First-principles data

With LAK, we obtain for AgCu3Ni2Sn2 (Amm2) an average DOS within approximately ±0.2 eV of the Fermi level of 0.428 states/eV per atom. With PBE, we obtain for TaMoNbWN4 (Pmm2) (+4.5% shear strain between [100] and [010]) an average DOS within approximately ±0.2 eV of the Fermi level of 0.402 states/eV per atom, a strain energy per atom of 11.01 meV per atom and a τ of 7.409 GPa. Calculations on γ-TiCu (P4/nmm) (at 15 GPa) with PW91 yield an average DOS within approximately ±0.2 eV of the Fermi level of 0.550 states/eV per atom and a mean Fermi velocity ⟨v_F⟩ of 4.161 10⁵ m/s. With PBE, we obtain for Mg1 Ni1 Zn2 (P4/mmm) an average DOS within approximately ±0.2 eV of the Fermi level of 0.404 states/eV per atom. With WC, we obtain for Sb (elemental antimony) (Pm3̄m) (remark: doubtful) an average DOS within approximately ±0.2 eV of the Fermi level of 0.510 states/eV per atom. With vdW-DF-C09, we obtain for Al4 Cu3 Ni1 (P4/mmm) ((110)-plane biaxial strain: +0.75%) an average DOS within approximately ±0.2 eV of the Fermi level of 0.239 states/eV per atom. Calculations on S1 Te5 Zr3 (P3m1) ((0001)-plane biaxial strain: -1%) with PBE+D3(BJ) yield an average DOS within approximately ±0.2 eV of the Fermi level of 0.327 states/eV per atom, a strain energy per atom of 1.407 meV per atom and a mean biaxial stress (tension positive) of -0.859 GPa. Calculations on L12 TaRh₃ with PBEsol yield an average DOS within approximately ±0.2 eV of the Fermi level of 0.522 states/eV per atom, a mean Fermi velocity ⟨v_F⟩ of 5.357 10⁵ m/s, a G_VRH of 169.6 GPa, a VRH Young's modulus of 426.6 GPa, an elastic modulus C11 of 457.8 GPa and an elastic modulus C12 of 211.1 GPa.